PBEsol predicts that GaAl3N3P (space group No. 6) has a mixing energy relative to Al4N3P and Ga4N3P in the Pm structure of 2.121 meV/atom.